Computed values

Crystal; Space group; System; Method; Remark; E_rel (q = 0, from the q = -1 geometry) [eV]
HfZrO₄; Pc, No. 7; carbon atom occupying an oxygen lattice site, at an O site coordinated by 1 Hf and 2 Zr (mean distance 2.11 Å), magnetic moment 0 μB in charge state 0 and 1 μB in charge state -1, metastable configuration in charge state -1; DD-r2SCAN; "one charge is never the lowest (negative U); a lower electronic state was found; such values missed their lab check"; 1.42